beta-Ga2O3 (C2/m), Li on Ga's site next to S on O's site, charge -1, spin 1/2, on the Ga site with 4 O at a mean 1.84 Å and the O site with 3 Ga at a mean 1.91 Å, about Cs symmetry, nucleus: Ga with 5 O at 1.94 to 2.13 Å and 1 S at 2.30 Å, 2.3 Å from the atom with the most spin, mean of 2 alike by HSE06 (remark: this charge is never the stable one) => nuclear quadrupole coupling constant (NQCC) of gallium-69 -11.5 MHz, EFG asymmetry (Vxx − Vyy)/Vzz 0.59, Voronoi spin population of the atom -0.003 electrons, local s-channel spin population (PAW-sphere projection) -0.004 electrons, net p-electron spin within the atom's projector augmented-wave sphere -0.005 electrons, d-projected spin magnetization within the atom's PAW sphere 0.001 electrons
amorphous multicomponent oxide with In, Ga and Zn cations in a mole ratio of 1:4:1, O atom (bonded to 2 In, 1 Ga and 1 Zn; 2.97 Å from the defect) at an O vacancy (charge 0; the missing O was bonded to 2 Ga and 1 Zn; nearest metals Zn at 1.3 Å, Ga at 1.5 Å, Ga at 2.9 Å, Ga at 3.2 Å and Ga at 3.3 Å) by LAK on r2SCAN geometries (remark: such values missed their lab check; a learned potential made the glass) => oxygen-17 quadrupolar coupling C_Q -2.25 MHz
magnesium-doped Hf0.25Zr0.75O2, antipolar orthorhombic phase (Pbca), 3.12% of cation sites doped, 1.56% of oxygen sites vacant as compensation, fully relaxed, single Zr24Hf7MgO63 SQS by HSE06 on r2SCAN+rVV10 geometries (remark: not checked against measurements) => total energy difference with respect to the polar Pca2_1 polymorph -6.2 meV per formula unit
(Ca, Ti) co-doped layered hexagonal Al0.67Sc0.33N with 8.33% Ca and 8.33% Ti on the cation sites, layers held flat, fully relaxed, single Al24Sc16Ti4Ca4N48 SQS by r2SCAN+rVV10 (remark: not checked against measurements) => energy above the wurtzite phase 54.1 meV per formula unit
t-Hf0.5Zr0.5O2 (space group P42/nmc) with uncompensated vacancies on 1.56% of the O sublattice, +2% biaxial strain relative to the polar phase's (111) plane, lowest-energy orientation for this phase, one Hf16Zr16O63 SQS cell by r2SCAN (remark: the same calculation in r2SCAN+rVV10 missed its lab check; the tetragonal cell is distorted, and is tetragonal only on average) => ΔE relative to the polar Pca2_1 film 28.2 meV per formula unit
Hf on Ru's site in amorphous Ru50Ti50, mean over sites by RPBE on r2SCAN geometries (remark: the same calculation in r2SCAN missed its lab check; a learned potential made the glass; some hops end in hardly any well; only 2 sites gave a value; sites were chosen for an easy hop of the host's atom) => Ea(vacancy hop) − Ea(Ru self-hop), from barrier difference minus vacancy binding -0.14 eV
abstraction reaction Zn(C2H5)2 + O → Zn(C2H4)(C2H5) + OH in the gas phase by ωB97X-D3(BJ) => Hirshfeld charge q(Zn) in the first product 0.46 e, d(O–H) of the new bond in the second product 0.98 Å, second-product Mayer bond order for the newly created O–H bond 0.99, Hirshfeld charge on O in the second product -0.17 e
interstitial H near the interface of SiO2 on Si0.5Ge0.5(001) strained to Si, 0.4 Å into the amorphous SiO2 from interface 2, bonded to 1 Si at charge +1, bonded to 1 Si at charge -1, Fermi level at the VBM of Si0.5Ge0.5, against H2 molecules by r2SCAN (remark: one site in one model; not checked against measurements) => formation energy, charge state -1 1.44 eV
the reaction CH3CH(CH3)OH* → CH3C(CH3)OH* + H* on Pt(111) by harmonic transition-state theory on r2SCAN+rVV10//rev-vdW-DF2 (remark: the same calculation in rev-vdW-DF2 missed its lab check on barriers; further bonds break past the saddle) => log10 of the rate constant of the forward reaction in s⁻¹ at 200 °C 9.3, log10 of the rate constant of the forward reaction in s⁻¹ at 300 °C 10.0, log10 of the rate constant of the forward reaction in s⁻¹ at 400 °C 10.5, log10 of the reverse reaction rate per site in s⁻¹ at unit coverages and 300 °C 5.7, log10 of the reactive sticking probability at 300 °C 0.0
amorphous Al3O3N, reaction Al-N + H2 → Al-H + H-N of one molecule with one Al-N bond, at one 2.04 Å bond picked for a low transition state, with the attacked Al bonded to 1 O and 3 N, and the leaving N to 4 Al at angles of 107°, 110° and 112° to the bond by r2SCAN+rVV10 (remark: a learned potential made the glass; other bonds change too) => zero-point vibrational energy (ZPVE) correction to the saddle-point energy relative to the free molecule and the gas-free glass 0.18 eV
rutile titanium dioxide, nickel atom occupying a titanium lattice site (Ni_Ti), charge +1, spin 1/2, about C1 symmetry, nucleus: O with 1 Ni at 1.88 Å and 2 Ti at 1.90 to 2.07 Å, 2.62 Å from the atom with the most spin by HSE06 (remark: this charge is never the stable one; the ground state is unsure) => net p-electron spin within the atom's projector augmented-wave sphere 0.020 electrons
bare hexagonal La2O3(0001), O atom (bonded to C, and to 2 La of the surface) of intact adsorbed HCOOH, coverage 0.83 per nm² by r2SCAN ΔSCF on r2SCAN+rVV10 geometries (remark: its lab check passed, but had no case like this; the substrate's O line converged slowly; at best metastable, as a reacted form is lower; a bond of the surface opens; a little less sure, as it converged slowly) => EB(O 1s) − EB(substrate O 1s) 2.02 eV, O 1s XPS shift due to final-state effects, measured from the substrate's own peak 1.25 eV
wurtzite gallium nitride, magnesium–lithium complex (Mg_Ga–Li_Ga), charge -1, spin 1, about Cs symmetry, nucleus: Li with 4 N at 1.93 to 2.27 Å, part of the defect, 2.19 Å from the atom with the most spin by DD-PBE0 on HSE06 geometries => isotropic HFCC of ⁷Li -4.09 MHz, anisotropic ⁷Li hyperfine constant b (A∥ = a + 2b) -1.61 MHz, quadrupole coupling constant χ(⁷Li) 0.35 MHz, Voronoi spin population of the atom 0.064 electrons
gas-phase silylation MoH2(EtCp)2 + SiH4 → MoH2(EtCp)(SiH3) + EtCpH, EtCpH: 1-ethylcyclopentadiene by ωB97X-D3(BJ) => S(TS) − S(separated reactants) at 298 K and 1 bar on the triplet path -125.6 J/(mol K), ZPE(TS) − ZPE(separated reactants) for the triplet channel -8.5 kJ mol⁻¹
clean ZrN(100), ordered monolayer of the carboxylic acid C19H38O2 (R-COOH → RCOO* + ½ H2, R = octadecyl) by BEEF-vdW on rev-vdW-DF2 geometries (remark: not checked against measurements; a small difference, which magnifies errors) => incremental reaction energy per added molecule (3.18 → 3.82 nm⁻², negative if exothermic) -5.5 eV, incremental reaction energy per added molecule (3.82 → 4.77 nm⁻², negative if exothermic) -3.5 eV
H3O⁺-assisted cleavage of the Si–O bond by H3PO4 in water for the Si(OH)3-OSi(OH)3 cluster model of SiO2, microsolvated by 3 additional H2O, c(preassociated etchant) = 1 mol/L, associative path by r2SCAN-D4/SMD//B3LYP-D4 (remark: this method missed its lab check) => maximum Gibbs energy rise from the reactants or any minimum to a later transition state at 25 °C 60.7 kJ mol⁻¹, log10 k (Eyring, per bond, k in s⁻¹, 25 °C, 1 M preassociated etchant) 2.2
Si2Cl6 surface species on ScSi(010) with Sc and Si in the topmost layer (axis lengths c < a < b) by r2SCAN+rVV10//rev-vdW-DF2 (remark: the same calculation in rev-vdW-DF2 missed its lab check; some starts fell apart, so it may be short-lived) => binding energy to the surface (negative if bound) -3.77 eV, ΔE_form with HCl, SiH4 and H2 gases as the energy reference -8.69 eV
aqueous Si-OH at a bridgehead of the cage Si(OSiH2O)3SiH, initial state, bond at the dash not yet attacked by ωB97M-V/SMD//B3LYP-D4 => Si-O Wiberg bond order (bond to the leaving group) 0.79, IAO charge on the central Si atom 1.95 e, partial charge on the leaving oxygen from intrinsic atomic orbital analysis -0.90 e, HOMO energy -10.723 eV, ε_LUMO (orbital may be diffuse) 0.723 eV
gas-phase dissociative ionization e⁻ + WCl5(NHtBu) → WCl5⁺ + NHtBu + 2 e⁻ by r2SCAN-D4//ωB97X-D3(BJ) (remark: not checked against measurements) => thermochemical threshold Eth(0 K) 10.58 eV
amorphous ternary oxide containing indium and zinc in a mole ratio of 2 to 1, H atom (neighbours In at 1.99 Å (which has 5 O), In at 2.06 Å (5 O); nearest O at 2.58 and 2.63 Å) at interstitial H (charge -1; as H on metal; nearest metals In at 2.0 Å, In at 2.1 Å, In at 2.8 Å, In at 3.0 Å and Zn at 3.0 Å) by r2SCAN (remark: such values missed their lab check, which had only other elements; a learned potential made the glass; usually not the lowest form at this charge; includes a lasting rearrangement of the glass) => quadrupolar coupling C_Q(²H) 0.044 MHz, electric-field-gradient (EFG) asymmetry η 0.07
Mo3Al (Pm-3n, #223), cadmium diffusion by exchange with a vacancy, substitutional on the Mo site, paired with V_Mo by r2SCAN => Q_Bader(Cd), lowest-energy state -0.32 e, local magnetic moment on Cd in the most stable configuration 0 μ_B, ground-state relaxation volume -0.1 Å3, shortest Cd-Al distance in the lowest-energy state 2.67 Å, shortest Cd-Mo distance in the lowest-energy state 2.88 Å
ScPtGa (Pnma) by r2SCAN + SOC (remark: not checked against measurements) => G/A (ballistic) across (001) 0.334 ×10¹⁵ S/m², G/A (ballistic) across (100) 0.609 ×10¹⁵ S/m², G/A (ballistic) across (010) 0.498 ×10¹⁵ S/m², G/A (ballistic) across (110) 0.570 ×10¹⁵ S/m², G/A (ballistic) across (101) 0.555 ×10¹⁵ S/m², G/A (ballistic) across (011) 0.463 ×10¹⁵ S/m²
amorphous Ga-Zn oxide (Ga:Zn = 1:1), O atom (neighbours Ga at 1.88 Å (which has 4 O), Ga at 1.91 Å (4 O), Zn at 1.91 Å (3 O); 2.35 Å from the defect) at an O vacancy (charge +2; the missing O was bonded to 1 Ga and 3 Zn; nearest metals Ga at 2.1 Å, Zn at 2.2 Å, Zn at 2.3 Å, Zn at 2.4 Å and Zn at 3.7 Å), 1 eV broadening, energy scale calibrated to ZnO's measured peak by r2SCAN with a full core hole (remark: such values missed their lab check; a learned potential made the glass) => O K-edge absorption onset at a cross section of 0.25 Mb 532.06 eV, absorption-weighted mean photon energy ⟨E⟩ at the O K edge from 528 to 548 eV 538.69 eV, energy position of peak 1 of 3 in the O K-edge X-ray absorption near-edge structure 533.5 eV, energy of the 2nd of 3 peaks in the O K-edge XANES 538.9 eV, E_peak (O K-edge absorption, peak 3 of 3) 542.6 eV
HfO2(-111) (monoclinic, chlorinated surface, 9.2 Cl/nm²), ligand transfer Cl* + Si(CH3)3(NMe2) → NMe2* + SiCl(CH3)3, which hands NMe2 to a top Hf atom (originally bonded to 4 O and 3 Cl), 1.31 nm² supercell by RPBE//r2SCAN+rVV10 (remark: r2SCAN+rVV10 missed its lab check on barriers; a higher saddle may lie on the way; includes the strain of a crowded layer) => Ea from the adsorbed state 2.95 eV, ΔETS (relative to the separated reactants) 3.24 eV, largest cumulative energy rise from any state to a later one on the reaction and desorption pathway 3.24 eV
amorphous multicomponent oxide with In, Ga and Zn cations in a mole ratio of 1:2:1, O atom (neighbours Ga at 1.75 Å (which has 3 O), Zn at 1.98 Å (4 O), In at 2.25 Å (6 O); 3.41 Å from the defect) at an O vacancy (charge +2; the missing O was bonded to 2 In and 1 Ga; nearest metals Ga at 2.4 Å, In at 2.4 Å, In at 2.4 Å, Zn at 3.0 Å and In at 3.6 Å) by LAK ΔSCF on r2SCAN geometries (remark: not checked against measurements; a learned potential made the glass; without the cell's charged background, about 0.2 eV higher per unit of positive charge) => XPS chemical shift ΔEb of the O 1s level relative to its mean in the defect-free film 0.50 eV
O in-diffusion at Si-terminated Mo3Si(110), O coverage 10.3 nm⁻² (7 per cell), least strongly bound atom, lowest-energy adsorption site → lowest-energy subsurface site (depth ≤ 2.15 Å), others stay on the surface by rev-vdW-DF2 (remark: not checked against measurements) => ZPE-uncorrected overall barrier 2.03 eV, zero-point energy (ZPE) contribution to the activation barrier -0.01 eV, pre-exponential factor at 300 °C 6e+12 s⁻¹
diamond cubic silicon, lithium–platinum complex (Li_i–Pt_Si), total spin moment of 1 μB in the 0 charge state and 2 μB in the -1 charge state by HISS (remark: the spin is unsure; such values missed their lab check) => emission bandwidth at 0 K for electron capture by a center of charge 0 0.12 eV, emission bandwidth at 0 K for hole capture by a center of charge -1 0.11 eV
2H-molybdenum ditelluride, iron in an interstitial position (Fe_i) by HSE06 => shortest Fe–Te bond length, q = +2 2.74 Å, shortest Fe–Mo bond length, q = +1 2.36 Å, shortest Fe–Mo bond length, q = 0 2.36 Å, shortest Fe–Mo bond length, q = -2 2.40 Å
cadmium sulphide (P63mc, #186), WZ, (10-10)[-12-10] shear loading, other σij = 0 by r2SCAN => bond distance r_Cd–S (bond with the largest elongation, shear strain 31.5%) 2.607 Å
the reactant complex of the gas-phase oxidative addition RhCp(CO) + HF → RhHCpF(CO), singlet by PBE0-D3(BJ)//ωB97X-D3(BJ) (remark: not checked against measurements) => enthalpy relative to the separated reactants at 298 K -29.1 kJ mol⁻¹
α-cristobalite SiO2(101) at a hydroxyl coverage of 4.9 nm⁻² (one OH per silanol Si), reaction O-SiH2I* + OH → O-SiHI* + H2O (hydrogen abstraction by a radical; following O-H* + SiH2I2 → O-SiH2I* + HI; the grafted Si is bonded to one O of the surface), cell area 1.63 nm² by transition-state theory on r2SCAN+rVV10 (remark: not checked against measurements; a lower path may exist; depends by tenths of an eV on whether the radical is hydrogen-bonded; depends on whether the radical takes a hydrogen bond; the saddle may be that of another motion) => base-10 logarithm of the forward reaction rate constant (s⁻¹) from the adsorbed complex at 100 °C 10.4, base-10 logarithm of the forward reaction rate constant (s⁻¹) from the adsorbed complex at 200 °C 11.0, base-10 logarithm of the forward reaction rate constant (s⁻¹) from the adsorbed complex at 300 °C 11.4, base-10 logarithm of the forward reaction rate constant (s⁻¹) from the adsorbed complex at 400 °C 11.7
SiH3Cl(ads) → SiH2Cl(ads) + H(ads) on NbSi2(10-12) (Si termination, Br precoverage 6.5 nm⁻²), supercell area of 1.53 nm² by rev-vdW-DF2 (remark: the surface itself rearranges; the layer rearranges into a higher form than its reference, and a lower one may exist; getting through the layer probably has a higher barrier) => transition-state Si–H bond length for the bond being broken 2.00 Å, absolute value of the transition-state imaginary frequency, frozen slab 138 cm⁻¹, net charge on the adsorbate at the saddle point (Bader partitioning) -0.64 e, E_ZPE(TS) − E_ZPE(IS) -0.09 eV